Computed values

Cs2SiH6 (No. 225), +1% uniaxial strain along [001]
functional: DFT-PBEsol
remark: doubtful
hole mass (harmonic mean over directions): 1.722 m_e

C4H12Al2B12Cl12 (No. 14), at 1 GPa
functional: HSE06+D3
calculated band gap: 4.5 eV

MoW5Ir4Ni2 (No. 8), +1.2% biaxial strain in the (001) plane
functional: DFT-r2SCAN
volume: 15 Å³/atom

Pb2Zn5S7 (R3m)
functional: PET-OMAD-S (machine-learned potential)
remark: without LO-TO splitting
top optical phonon: 334 cm-1

CaZrPb2O6 (No. 216)
functional: DFT-PBEsol
volume: 14 Å³/atom

Mg2PbZnS4 (P3m1), on the lattice of Mg2HgZnS4
functional: SCAN+rVV10
mean electron mass: 0.66 m_e

C6H16CoN10O8 (No. 2), +2.4% biaxial strain in the (001) plane
functional: HSE06+D3
calculated band gap: 5.1 eV

Sc4P2SbAsO16 (No. 71), -2.4% uniaxial strain along [010]
functional: SevenNet-l3i5 (machine-learned potential)
volume: 10 Å³/atom